Computed values

| formula | space group | case | functional | remark | result |
|---|---|---|---|---|---|
| WMoRh2 | P4/mmm | - | GGA-PBEsol | - | enthalpy of formation -0.20 eV/atom |
| Rb2LiAlF6 | P-3m1 | -3% biaxial strain in the (11-20) plane, other dimensions held | HSE06 hybrid DFT | without LO-TO splitting | highest optical phonon frequency at Γ 732 cm^-1 |
| SrCuGa | P4/nmm | - | HSE06 hybrid DFT | - | calculated band-gap energy 0.00 eV |
| K2HgSe | Fm-3m | - | evGW0+BSE | - | refractive index at 589 nm including excitonic effects 3.094 |
| AuCd2InS4 | I-42m | - | rev-vdW-DF2 | - | enthalpy of formation -0.55 eV/atom |
| RuCo2Ga3 | P4/mmm | - | r2SCAN meta-GGA | - | lowest zone-center optical phonon frequency (negative if imaginary) 109.3 cm^-1 |
| HfInSe2 | R-3m | - | r2SCAN meta-GGA | - | mean atomic volume 27.7 Å³ per atom |
| Ag3ZnIn2 | P4/mmm | - | r2SCAN meta-GGA | - | mean atomic volume 18.8 Å³ per atom |
| Al3BN2P2 | P-4m2 | - | HSE06 hybrid DFT | - | enthalpy of formation -0.81 eV/atom |
| Nb2RuMo4 | R3m | - | r2SCAN meta-GGA | - | mean atomic volume 15.9 Å³ per atom |
| TlMgRhI6 | P312 | - | GGA-PBEsol | - | mean atomic volume 36.6 Å³ per atom |
| full-Heusler TaFe2Al | Fm-3m | (110)-plane biaxial strain: +0.8% | r2SCAN meta-GGA | without LO-TO splitting | highest optical phonon frequency at Γ 349 cm^-1 |
| RhSn2 | I4/mcm | (001)-plane biaxial strain: +2% | AM05 | doubtful | strain energy 11.06 meV/atom |
| Cu2In | I4/mmm | - | PBEsol+D3 | - | near-Fermi-level density of states (DOS, window half-width ≈ 0.2 eV) 0.235 states/eV per atom; average vF 11.71 10⁵ m/s |
| K2CdSiTe4 | I-42m | +1.2% shear strain between [110] and [001] | r2SCAN+D4 | - | mean electronic dielectric constant ε∞ 6.025; orientationally averaged refractive index in the long-wavelength limit 2.455 |
| chalcopyrite AgGaS2 | - | -1.2% uniaxial strain parallel to [110] | HSE06 hybrid DFT | - | lowest zone-center optical phonon frequency (negative if imaginary) 39.80 cm^-1 |